DFT results

Compound & System & Theory & Result \\
\hline
zinc telluride & germanium substitutional on tellurium & r2SCAN+rVV10 & nearest-neighbour Ge–Zn distance, charge state +1 2.40 Å; Ge off-site displacement, q = +1 0.46 Å; nearest-neighbour Ge–Zn distance, charge state -1 2.37 Å; Ge off-site displacement, q = -1 0.09 Å \\
zinc(II) selenide & germanium substitutional on selenium & DD-RSH-CAM & nearest-neighbour Ge–Zn distance, charge state +2 2.45 Å; Ge off-site displacement, q = +2 1.54 Å; nearest-neighbour Ge–Zn distance, charge state 0 2.42 Å; Ge off-site displacement, q = 0 0.10 Å; nearest-neighbour Ge–Zn distance, charge state -1 2.36 Å; Ge off-site displacement, q = -1 0.12 Å \\